First-principles data

GGA-PBEsol predicts that Ti on Al's site in Ni2Al3 in P-3m1 (the 1a Al site) (remark: not checked against measurements) has a defect formation energy relative to the lowest-energy Ti site at the Ni-rich limit where a native defect becomes spontaneous of 0.31 eV, a defect formation energy relative to the lowest-energy Ti site at the Al-rich limit where a native defect becomes spontaneous of 0.92 eV and a relative formation energy of Ti (most stable site = 0) at chemical potentials midway between the two limits of 0.61 eV.